Computed values

monoclinic HfO2, complex formed by fluorine at the oxygen position and an oxygen vacancy, charge -2, spin 1/2, on the O site with 4 Hf at a mean 2.20 Å and the O site with 3 Hf at a mean 2.08 Å, about C1 symmetry, nucleus: Hf with 6 O at 2.06 to 2.32 Å, with the most spin; PBEsol on HSE06 geometries (remark: hardly checked against measurements for such a metal; the orbital term is left out, and may be large; the isotropic part lacks core polarization); isotropic component of the ¹⁷⁷Hf hyperfine tensor 2.08 MHz; axial part (A∥ − A_iso)/2 of the ¹⁷⁷Hf hyperfine tensor 5.77 MHz